DFT results

GaN2Sc in R-3m
functional: PET-OMAD-S (machine-learned potential)
volume: 10.3 Å³/atom